First-principles data

Calculations on Hf$_{3}$TaO (space group Pm-3m, no. 221) (+1.5% [110] uniaxial strain) with OFR2 yield a cell volume per atom of 17 Å3/atom.